gaseous BMeF (name: fluoro(methyl)boron) was studied in binary-encounter-Bethe (BEB) theory on Hartree-Fock orbitals with an ωB97M-V threshold (remark: not checked against measurements), where its electron-impact ionization rate coefficient (Maxwellian electrons, kT = 2 eV) equals 2e-16 m³/s, its electron-impact ionization rate coefficient (Maxwellian electrons, kT = 3 eV) equals 1.2e-15 m³/s, its electron-impact ionization rate coefficient (Maxwellian electrons, kT = 5 eV) equals 6.8e-15 m³/s and its electron-impact ionization rate coefficient (Maxwellian electrons, kT = 10 eV) equals 3.5e-14 m³/s.
Within binary-encounter-Bethe (BEB) theory on Hartree-Fock orbitals with an ωB97M-V threshold, gaseous MgMe2 (name: dimethylmagnesium) (remark: not checked against measurements) is found to have an electron-impact ionization rate coefficient (Maxwellian electrons, kT = 2 eV) of 4.3e-16 m³/s, an electron-impact ionization rate coefficient (Maxwellian electrons, kT = 3 eV) of 3e-15 m³/s, an electron-impact ionization rate coefficient (Maxwellian electrons, kT = 5 eV) of 1.7e-14 m³/s and an electron-impact ionization rate coefficient (Maxwellian electrons, kT = 10 eV) of 7.7e-14 m³/s.
Within binary-encounter-Bethe (BEB) theory on Hartree-Fock orbitals with an ωB97M-V threshold, gaseous Ni(CO)(CNMe) (name: carbonyl(methyl isocyanide)nickel) (remark: not checked against measurements; its ionization threshold is unsure; Hartree-Fock's electronic state may differ from DFT's) is found to have an electron-impact ionization rate coefficient (Maxwellian electrons, kT = 2 eV) of 6e-16 m³/s, an electron-impact ionization rate coefficient (Maxwellian electrons, kT = 3 eV) of 3.1e-15 m³/s, an electron-impact ionization rate coefficient (Maxwellian electrons, kT = 5 eV) of 1.5e-14 m³/s and an electron-impact ionization rate coefficient (Maxwellian electrons, kT = 10 eV) of 7.5e-14 m³/s.
Within binary-encounter-Bethe (BEB) theory on Hartree-Fock orbitals with an ωB97M-V threshold, gaseous PH(CF3) (name: hydrido(trifluoromethyl)phosphorus) (remark: not checked against measurements) is found to have an electron-impact ionization rate coefficient (Maxwellian electrons, kT = 2 eV) of 1e-16 m³/s, an electron-impact ionization rate coefficient (Maxwellian electrons, kT = 3 eV) of 9.2e-16 m³/s, an electron-impact ionization rate coefficient (Maxwellian electrons, kT = 5 eV) of 6.6e-15 m³/s and an electron-impact ionization rate coefficient (Maxwellian electrons, kT = 10 eV) of 4e-14 m³/s.
Within binary-encounter-Bethe (BEB) theory on Hartree-Fock orbitals with an ωB97M-V threshold, gaseous ZnH2 (name: zinc dihydride) (remark: not checked against measurements) is found to have an electron-impact ionization rate coefficient (Maxwellian electrons, kT = 2 eV) of 1.1e-16 m³/s, an electron-impact ionization rate coefficient (Maxwellian electrons, kT = 3 eV) of 9.4e-16 m³/s, an electron-impact ionization rate coefficient (Maxwellian electrons, kT = 5 eV) of 6e-15 m³/s and an electron-impact ionization rate coefficient (Maxwellian electrons, kT = 10 eV) of 2.9e-14 m³/s.
gaseous BH(OMe) (name: hydrido(methoxo)boron) was studied in binary-encounter-Bethe (BEB) theory on Hartree-Fock orbitals with an ωB97M-V threshold (remark: not checked against measurements), where its electron-impact ionization rate coefficient (Maxwellian electrons, kT = 2 eV) equals 2.9e-16 m³/s, its electron-impact ionization rate coefficient (Maxwellian electrons, kT = 3 eV) equals 1.7e-15 m³/s, its electron-impact ionization rate coefficient (Maxwellian electrons, kT = 5 eV) equals 8.8e-15 m³/s and its electron-impact ionization rate coefficient (Maxwellian electrons, kT = 10 eV) equals 4.3e-14 m³/s.
gaseous LuMe2 (name: dimethyllutetium) was studied in binary-encounter-Bethe (BEB) theory on Hartree-Fock orbitals with an ωB97M-V threshold (remark: not checked against measurements; Hartree-Fock's electronic state may differ from DFT's), where its electron-impact ionization rate coefficient (Maxwellian electrons, kT = 2 eV) equals 1.5e-15 m³/s, its electron-impact ionization rate coefficient (Maxwellian electrons, kT = 3 eV) equals 6.4e-15 m³/s, its electron-impact ionization rate coefficient (Maxwellian electrons, kT = 5 eV) equals 2.6e-14 m³/s and its electron-impact ionization rate coefficient (Maxwellian electrons, kT = 10 eV) equals 9.9e-14 m³/s.
gaseous MoCl(OH) (name: chloro(hydroxo)molybdenum) was studied in binary-encounter-Bethe (BEB) theory on Hartree-Fock orbitals with an ωB97M-V threshold (remark: not checked against measurements; Hartree-Fock's electronic state may differ from DFT's), where its electron-impact ionization rate coefficient (Maxwellian electrons, kT = 2 eV) equals 3.3e-16 m³/s, its electron-impact ionization rate coefficient (Maxwellian electrons, kT = 3 eV) equals 2.4e-15 m³/s, its electron-impact ionization rate coefficient (Maxwellian electrons, kT = 5 eV) equals 1.5e-14 m³/s and its electron-impact ionization rate coefficient (Maxwellian electrons, kT = 10 eV) equals 7.2e-14 m³/s.